First-principles data

Within r2SCAN, orthorhombic CaZn₅ (No. 62) is found to have an interband ε2 (0.5 eV) of 82, an interband ε2 (0.75 eV) of 52, an interband ε2 (1 eV) of 34, an interband ε2 (1.25 eV) of 31, an interband ε2 (1.5 eV) of 27 and an interband ε2 (2 eV) of 28.
tetragonal Ca₂Cu₄SnSb₃ (No. 115) was studied in r2SCAN, where its states at the Fermi level equals 0.30 per eV per atom.
Within r2SCAN, orthorhombic NiCu₄Zn₃ (No. 71) is found to have a unscreened plasma energy of free electrons of 7.10 eV, a least unscreened plasma energy over polarisations of 5.98 eV, a lowest plasmon of 10.82 eV, a plasmonic quality −ε1/ε2 at 633 nm of 1.0, a sunlight absorbed by an opaque piece of 25 % and a daylight through a 10 nm film of 33 %.
monoclinic Ba₃Sr₂Pt₂ (No. 12) was studied in r2SCAN, where its interband ε2 (0.5 eV) equals 45, its interband ε2 (0.75 eV) equals 36, its interband ε2 (1 eV) equals 29, its interband ε2 (1.25 eV) equals 24, its interband ε2 (1.5 eV) equals 17 and its interband ε2 (2 eV) equals 8.9.